Calculated properties

The recoil ejection of CuF from the surface of initially bare Cu(111), then modified (added F: 4.6 per nm²) (kick along the outward normal to the group CuF as a whole with ligands that it shared with its neighbours, which has 9 Cu-Cu and 2 F-Cu bonds to the surface and whose Cu lies 1.45 Å below the highest atom, 0.66 nm² cell at 0 K, one trajectory after a recoil of 5.387 eV) was studied in r2SCAN molecular dynamics (remark: may be off, as the trajectory didn't conserve energy well), where its backward pull on the CuF unit 15.4 fs into the trajectory equals 1.79 eV/Å, its backward pull on the CuF unit 30.9 fs into the trajectory equals 1.68 eV/Å, its backward pull on the CuF unit 50.48 fs into the trajectory equals 1.68 eV/Å, its backward pull on the CuF unit 70.04 fs into the trajectory equals 1.71 eV/Å, its backward pull on the CuF unit 92.92 fs into the trajectory equals 1.05 eV/Å and its backward pull on the CuF unit 122.34 fs into the trajectory equals 0.60 eV/Å.